## BaRh2Zn [R3m, rhombohedral]
PET-OMat-S (machine-learned potential) results
elastic constant C44: 8.81 GPa
Poisson's ratio (Hill average): 0.339

## Ti10Ga6C [P-31m], Ta substituting for Ti (site 1 of 3), 10% Ta
PBEsol results
density of states within about 0.4 eV of the Fermi level: 0.850 states/eV per atom